With r²SCAN+rVV10, we obtain for CaIn5N2 (P-3m1) an energy of formation of -0.4 eV per atom.
Calculations on Y2SI2 (R-3m, No. 166) with r²SCAN+rVV10 yield an energy of formation of -1.9 eV per atom.
With DFT (r2SCAN), we obtain for GaRhV6 (Pm-3, No. 200) an energy of formation of -0.3 eV per atom.
Calculations on PdWP8 (P-31c, No. 163) with DFT (r2SCAN) yield an energy of formation of -0.3 eV per atom.